first transition state for Ti–O bond cleavage in Ti(OH)₃-OTi(OH)₃ (TiO₂ cluster model) by HF in water, 1 further explicit water, etchant at 1 mol/L, a path on which the metal first binds the new group; at this point: Ti-F forms and H transfer; B3LYP-D4/C-PCM; length of the Ti–O bond to the leaving group 1.837 Å; absolute value of the imaginary frequency 81 cm^-1; interatomic distance r(Ti-F) for the developing bond 2.739 Å; ∠(incoming group···central atom–leaving group) 80 degrees
TS3 (aq.) for breaking the Ti-O bond of cluster Ti(OH)₂F-OTi(OH)₃ (modelling TiO₂) with H₂O₂, its O-O bond intact, 3 further explicit waters, etchant at 1 mol/L, a path on which the metal first binds the new group; at this point: H transfer; B3LYP-D4/C-PCM; length of the Ti–O bond to the leaving group 1.899 Å; absolute value of the imaginary frequency 756 cm^-1
gas-phase protolysis Ti(CH3)2Cp2 + CH3OH → Ti(CH3O)(CH3)Cp2 + CH4; ωB97X-D3(BJ); r(Ti–O) for the bond formed in the first product 1.84 Å; Mayer bond order (MBO) of the newly formed Ti–O bond in the first product 1.02; Hirshfeld charge of Ti in the first product 0.37 e; length of the new hydrogen–carbon bond in the second reaction product 1.10 Å; Mayer bond order of the new H-C bond in the second product 1.00